DFT results

Q: What does DFT (PBEsol) give for Ga substituting for Al (5-fold site) in LaCoAl6 [P4/mmm] (1 in 24)?
A: The density of states within about 0.4 eV of the Fermi level is 0.389 states/eV per atom.